crystal; symmetry; case; lab value; theory; remark; result
IrCu2; P-3m1; -; -; DFT (PBEsol); doubtful; mean magnitude of the group velocity on the Fermi surface 4.009 10⁵ m/s
PdTe2; P-3m1; at 3 GPa; -; DFT (PBE); doubtful; mean magnitude of the group velocity on the Fermi surface 6.243 10⁵ m/s
CdSe; Fm-3m; -; -; DFT (PBEsol); -; mean magnitude of the group velocity on the Fermi surface 4.272 10⁵ m/s
trigonal Ag₂CuAl intermetallic; #156; -0.8% uniaxial strain along [11-20]; -; PBE+D3; doubtful; mean magnitude of the group velocity on the Fermi surface 9.440 10⁵ m/s
cubic Pt₂BeAg intermetallic; #225; -; -; optB88-vdW; -; mean magnitude of the group velocity on the Fermi surface 10.27 10⁵ m/s
L12 AuAg3; Pm-3m; -; -; DFT (PBEsol); -; mean magnitude of the group velocity on the Fermi surface 11.13 10⁵ m/s
alpha′-Ag₃In; #221; -; -; LAK; -; mean magnitude of the group velocity on the Fermi surface 12.23 10⁵ m/s
CsCl-type LaMg; -; -; -; DFT (PBE); -; "mean magnitude of the group velocity on the Fermi surface 3.458 10⁵ m/s; shear modulus (VRH average) 20.98 GPa; E_Hill 52.40 GPa; single-crystal elastic constant C12 28.57 GPa; single-crystal elastic constant C44 35.86 GPa; Poisson's ratio (Hill) 0.249"
SnZnPF; P4/mmm; -; -; DFT (PBE); doubtful; mean magnitude of the group velocity on the Fermi surface 8.080 10⁵ m/s
rhombohedral Ag1 Al1 Cl1 N1; #160; -; -; DFT (PBE); doubtful; mean magnitude of the group velocity on the Fermi surface 2.316 10⁵ m/s
tetragonal ordered RuGe₀.₅Si₀.₅; #123; +2% biaxial strain in the (110) plane, other dimensions held; -; DFT (PBEsol); doubtful; mean magnitude of the group velocity on the Fermi surface 7.589 10⁵ m/s
B2 CoAl; Pm-3m; at 5 GPa; -; revTPSS; doubtful; mean magnitude of the group velocity on the Fermi surface 3.025 10⁵ m/s
HfZr; P-6m2; at 4.5 GPa; -; DFT-LDA; doubtful; mean magnitude of the group velocity on the Fermi surface 2.973 10⁵ m/s
hcp Ir; -; -; -; AM05+SOC; doubtful; mean magnitude of the group velocity on the Fermi surface 4.842 10⁵ m/s
rhombohedral ordered Sn₀.₅Ge₀.₂₅Si₀.₂₅; #160; -2% uniaxial strain along [0001]; -; DFT-LDA; doubtful; mean magnitude of the group velocity on the Fermi surface 4.420 10⁵ m/s
AuCu3-type YIn₃; #221; -; -; r2SCAN meta-GGA; doubtful; mean magnitude of the group velocity on the Fermi surface 6.799 10⁵ m/s
rhombohedral NiAgAl₂ intermetallic; #166; -; -; WC; -; mean magnitude of the group velocity on the Fermi surface 7.439 10⁵ m/s
Ru2FeSi; Fm-3m; -; ordered moment 3.7 μB (Heusler, L21/B2, for Fe, 4.2 K); r2SCAN meta-GGA; -; "mean magnitude of the group velocity on the Fermi surface 4.141 10⁵ m/s; degree of spin polarisation around EF 74.30 %; largest on-site spin moment 3.190 μB"
trigonal Br1 Mn2 P1; #156; -; -; rev-vdW-DF2; -; "mean magnitude of the group velocity on the Fermi surface 1.753 10⁵ m/s; largest on-site spin moment 3.477 μB"
tetragonal Ga₂Ir intermetallic; #123; -; -; DFT (PBE); doubtful; mean magnitude of the group velocity on the Fermi surface 6.666 10⁵ m/s
Heusler Co₂MnSb; #225; -; -; DFT (PBE); -; "mean magnitude of the group velocity on the Fermi surface 5.263 10⁵ m/s; largest on-site spin moment 3.474 μB"
α′-CoFe; -; -; -; DFT (PBE); doubtful; mean magnitude of the group velocity on the Fermi surface 3.559 10⁵ m/s
L12 Mg₃Sn; -; -; -; MS2; doubtful; mean magnitude of the group velocity on the Fermi surface 9.836 10⁵ m/s
MgIn3; P4/mmm; started as Cmmm; -; PBE+D3(BJ); doubtful; mean magnitude of the group velocity on the Fermi surface 9.384 10⁵ m/s
MgPd; Pm-3m; on the lattice of MgAg; -; r2SCAN meta-GGA; doubtful; mean magnitude of the group velocity on the Fermi surface 6.684 10⁵ m/s
TiNbN2; P4/mmm; -; -; DFT (PBE); doubtful; mean magnitude of the group velocity on the Fermi surface 7.204 10⁵ m/s
rhombohedral As1 Ga1 In1 N1; #160; -; -; DFT (PBE); doubtful; mean magnitude of the group velocity on the Fermi surface 3.691 10⁵ m/s
hexagonal BaY₂Zr intermetallic; #187; -; -; DFT (PBE); doubtful; mean magnitude of the group velocity on the Fermi surface 2.398 10⁵ m/s
CeN; Fm-3m; -; -; LDA (VWN)+SOC; -; mean magnitude of the group velocity on the Fermi surface 1.878 10⁵ m/s
hexagonal niobium zirconium nitride NbZrN₂; #187; -; -; DFT-LDA; doubtful; mean magnitude of the group velocity on the Fermi surface 4.299 10⁵ m/s
AgCu2Sn; Fm-3m; +4.5% biaxial strain in the (111) plane; -; DFT (PBE); doubtful; mean magnitude of the group velocity on the Fermi surface 10.42 10⁵ m/s
hcp Cd; -; +2% biaxial strain in the (0001) plane; -; r2SCAN meta-GGA; doubtful; "mean magnitude of the group velocity on the Fermi surface 12.53 10⁵ m/s; E(ε) − E(0) 5.708 meV per atom"